Computed values

Compound	Symmetry	System	Theory	Remark	Result
HfSeH2	R-3m	-	TASK	-	hole mass (harmonic mean over directions) 0.530 m_e
PbCd2HgSe4	I-42m	-	GGA-PBEsol	-	hole mass (harmonic mean over directions) 0.934 m_e; shear modulus (Hill average) 5.70 GPa; Young's modulus (Hill average) 16.44 GPa; elastic constant C11 54.48 GPa; elastic constant C12 42.19 GPa; elastic constant C13 42.63 GPa
Hf4ZrS5Se5	Cm	-	r²SCAN+rVV10	-	hole mass (harmonic mean over directions) 0.314 m_e
WO2Cl2	Cc	sheet, 1 layer	HSE12s	doubtful	hole mass (harmonic mean over directions) 1.549 m_e
Mg2GaPN4	Pmn21	-	MGGAC	doubtful	hole mass (harmonic mean over directions) 1.569 m_e
SrCa2O3	P-3m1	-	LDA (VWN)	-	hole mass (harmonic mean over directions) 0.859 m_e
ZrSHCl	R3m	sheet, 1 layer	GGA-PBEsol	-	hole mass (harmonic mean over directions) 0.587 m_e
Cs3KLi2Sb2	Pm	-	GGA-PBEsol	doubtful	hole mass (harmonic mean over directions) 2.913 m_e
Al2Te5	I4/m	-	r²SCAN	doubtful	hole mass (harmonic mean over directions) 0.508 m_e
CuAgTlAlS4	I-4	-	HSE06	-	hole mass (harmonic mean over directions) 0.535 m_e; energy of mixing from Ag2TlAlS4 and Cu2TlAlS4 in the I-4 structure 0.050 meV/atom
MgZn4Se5	I-4	-	r²SCAN+D4+SOC	-	hole mass (harmonic mean over directions) 0.315 m_e
ScPbIO6	P312	-	GGA-PBEsol	-	hole mass (harmonic mean over directions) 0.636 m_e; shear modulus (Hill average) 37.28 GPa; Young's modulus (Hill average) 98.61 GPa; elastic constant C11 188.0 GPa; elastic constant C12 107.0 GPa
SrZn2F6	C2/m	-	GGA-PBEsol	doubtful	hole mass (harmonic mean over directions) 5.277 m_e
Cd3Hg2S3Se2	C2	-	OFR2	doubtful: the gap is so narrow that the bands may be inverted	hole mass (harmonic mean over directions) 0.108 m_e
Zn3Cd3S2SeTe3	Cm	-	r²SCAN	-	hole mass (harmonic mean over directions) 0.269 m_e; energy of mixing from Cd6S2SeTe3 and Zn6S2SeTe3 in the Cm structure 2.734 meV/atom
Na5HCl4	I4/mmm	-	TASK	-	hole mass (harmonic mean over directions) 3.753 m_e
Tl2HfSe3	P21/m	-	r²SCAN+rVV10	-	hole mass (harmonic mean over directions) 0.303 m_e
Ca2MgSe3	Immm	-	LDA	-	hole mass (harmonic mean over directions) 0.389 m_e
Cs2AgAuCl2F4	Fmmm	-	OFR2	-	hole mass (harmonic mean over directions) 0.501 m_e
Al3GaSe4TeS	Pm	-	GGA-PBEsol	doubtful	hole mass (harmonic mean over directions) 1.406 m_e
Mg4As3P5	P1	-	HSE06	doubtful	hole mass (harmonic mean over directions) 0.844 m_e
Cr2Se2ClI	Pmm2	-	HSE06	-	hole mass (harmonic mean over directions) 0.465 m_e; largest spin moment on one atom 3.144 μB
RbAu2AsS4	I222	-	vdW-DF-C09	-	hole mass (harmonic mean over directions) 0.835 m_e
SrAsH	P21/m	-	r²SCAN	-	hole mass (harmonic mean over directions) 0.294 m_e
Cs2PbF2Cl2	I4/mmm	-	r²SCAN+SOC	-	hole mass (harmonic mean over directions) 0.685 m_e
Pb4CdTe5	C2/m	-	r²SCAN	-	hole mass (harmonic mean over directions) 0.209 m_e
Na2HgSnSe4	I-4	-	GGA-PBEsol	-	hole mass (harmonic mean over directions) 0.447 m_e; shear modulus (Hill average) 5.90 GPa; Young's modulus (Hill average) 16.37 GPa; elastic constant C11 41.47 GPa; elastic constant C12 24.77 GPa
CaPb2O5	P-1	-	LDA+U	doubtful	hole mass (harmonic mean over directions) 3.077 m_e
K4Li2AlGaP4	I222	-	HSE06	doubtful	hole mass (harmonic mean over directions) 1.579 m_e
NaCoNi2O6	C2/m	-	r²SCAN	doubtful	hole mass (harmonic mean over directions) 6.478 m_e
Na3YCl6 (sodium yttrium chloride)	R-3	-	WC	-	hole mass (harmonic mean over directions) 1.237 m_e
Zn3S2Te	Imm2	-	HSEsol	doubtful	hole mass (harmonic mean over directions) 0.490 m_e